Computed values

LDA predicts that Cu2CdI4 (space group I-42m) has a volume of 30 Å³ per atom.
r²SCAN predicts that Sc6NiRu2Ir3 (space group C2/m) (+2% uniaxial strain along [010]) has a volume of 16 Å³ per atom.
HSE03 gives Hf3VC4 (space group Pm-3m) a theoretical band gap of 0.0 eV.
PBEsol+D3 gives Cu2SiS3 (space group Imm2) a bulk modulus of 100 GPa.
LDA gives Sr2AgAs (space group R-3m) (remark: doubtful: it relaxed to a cell whose proportions differ from the given one's by over 8%) a theoretical band gap of 0.0 eV.
PBEsol predicts that SrN3I (space group P21/m) (remark: doubtful) has a hole mass (harmonic mean over directions) of 0.802 m_e.
TM predicts that ordered MgS0.8Te0.2 (space group I-4m2) has a theoretical band gap of 1.9 eV.
HSE06 predicts that RuRhAl (space group Cmcm) (on the lattice of RuCoAl) has a lowest optical phonon at the zone centre (negative if imaginary) of -92.17 cm⁻¹.
PBEsol gives LaYGe2 (space group Amm2) a Poisson's ratio (Hill average) of 0.249, a longitudinal speed of sound in a polycrystal of 4.653 km/s, a transverse speed of sound in a polycrystal of 2.688 km/s and an elastic Debye temperature of 307.4 K.
r²SCAN gives Cs2CdMgI2Br4 (space group I4/mmm) a formation energy of -1.6 eV per atom.
PBEsol gives Sr2BeSb2 (space group Cmc21) a volume of 31 Å³ per atom.
r²SCAN predicts that scheelite SrWO4 (space group I41/a) has a theoretical smallest direct gap of 4.733 eV.